Computed values

[rev-vdW-DF2] rhombohedral ClGePYb [R3m, No. 160]: theoretical density = 5.428 g/cm3, average nearest-neighbor distance = 2.608 Å, unit cell dimension a = 3.811 Å, c-axis lattice parameter = 22.77 Å, average of the 6 shortest interatomic distances from the P site = 2.691 Å
[PBE] rhombohedral C3Si2 [R3m, No. 160], biaxially strained by +0.5% in the (0001) plane: calculated bandgap energy = 0.61 eV
[PBE+U] orthorhombic HfO6Pb2Sn [Pmm2, No. 25]: effective mass of electrons = 0.42 m₀
[r2SCAN+rVV10] PbZrO3 [P4mm]: calculated bandgap energy = 2.56 eV